Computed values

Task: estimate the HSE06+D3 result for C2H3AgClN [P2_1/m, #11].
Answer: minimum first-shell distance around Ag 2.053 angstrom and distance from Ag to its farthest first-shell neighbor 2.053 angstrom

Q: What does SevenNet-l3i5 (machine-learned potential) give for NbRhCu4 [F-43m, #216] (remark: without LO-TO splitting)?
A: The top zone-centre optical mode is 376 1/cm.